Formula; Symmetry; System; Functional; Ionization energy [eV]; measured
(100) Zn₅In₂Te₈ surface; I-4m2; -; r2SCAN+rVV10; 5.41; -
(112) Zn₂TeSe surface; P-4m2; -; r2SCAN; 5.61; -
wurtzite GaN; P63mc; (10-10) surface; r2SCAN; 5.86; "GaN (P63mc): ionisation energy = 7.5 eV (p-type; sum of electron affinity and band gap)"
(100) NaCl-type BaPo surface; -; -; r2SCAN; 4.38; -